DFT results

Formula; Symmetry; Case; Method; Result
rhombohedral Ni2PdPt; #160; -; MACE-MPA-0 (machine-learned potential); "elastic stiffness coefficient c44 62.85 GPa; VRH Poisson's ratio 0.337; v_L (polycrystal) 4.828 km s⁻¹; v_t (polycrystal) 2.394 km s⁻¹; Debye temperature Θ_D from the average sound velocity 336.0 K"
trigonal PbSi7C4; #156; -; rev-vdW-DF2; "volumetric mass density 4.380 g/cm^3; mean NN distance 2.009 Å; cell parameter a 3.160 Å; length of lattice vector c 19.81 Å; average distance from the Pb site to its first coordination shell 2.863 Å"
SnZrSe4; -; 2D sheet, in-plane uniaxial ε = -1.2%, ⊥ shortest lattice translation; SevenNet-0 (machine-learned potential); "strain-induced change in total energy 0.553 meV atom⁻¹; σ_2D (uniaxial, tensile positive) -0.348 N/m"
BaSi6N8; Imm2; +5.4% shear strain between [001] and [010]; DFT-PBE; calculated band gap 3.30 eV